We ran PBEsol on the band of the bend of OH bonded to Si (mixed with the Si-O stretch of OH bonded to Si; motion of the slab's own bonds; the higher in wavenumber of 2 such; one mode per cell) at the reacting site before the step Ga-O-H* + HfCl4 → Ga-O-HfCl3* + HCl (earlier: GaMe3 binds at O-H and loses Me as CH4, then H2O replaces the grafted group's Me with OH, releasing CH4 (twice)) on Q³ α-cristobalite SiO2(101) surface (4.9 SiOH nm⁻²) (1.6 nm² cell) (remark: not checked against measurements; another conformer than in r2SCAN+rVV10; rough, from few k-points) and found that its infrared intensity (per cell, summed over both in-plane directions) is 90 km/mol.
We ran r²SCAN+rVV10 on the band of the wag of GeH2 bonded to Ge (mixed with the wag of H bonded to Ge and Si; the higher in wavenumber of 2 such; one mode per cell) at the reacting site after the step Ge2H6(g) → Ge2H5* + H* (at the two atoms of one dimer (bare Si and bare Ge)) on clean Si(001)-2×1 (2.4 nm² cell) (remark: not checked against measurements; the product may have lower forms) and found that its infrared intensity (per cell, field normal to the surface) is 21 km/mol.
We ran PBEsol on the band of the C-H stretch of CH3 bonded to N (one mode per cell) at the reacting site after the step N-Hf(NH2)(NEtMe)2* + NH3 → N-Hf(NH2)2(NEtMe)* + HNEtMe (earlier: Hf(NEtMe)4 binds at N-H and loses NEtMe as HNEtMe, then NH3 replaces the grafted group's NEtMe with NH2, releasing HNEtMe) on β-Si3N4(0001) surface terminated with 6.0 NH2 and 6.0 NH per nm² (1.5 nm² cell) (remark: not checked against measurements; the product may have lower forms; rough, from few k-points) and found that its infrared intensity (per cell, summed over both in-plane directions) is 2.5 km/mol.